r²SCAN predicts that Ag1 F5 Zn1 (P-1) has an elastic constant (C11) of 31.2 GPa, an elastic constant (C12) of 18.2 GPa, an elastic constant (C13) of 13.4 GPa, an elastic constant (C22) of 83.8 GPa, an elastic constant (C23) of 30.8 GPa and an elastic constant (C33) of 51.9 GPa.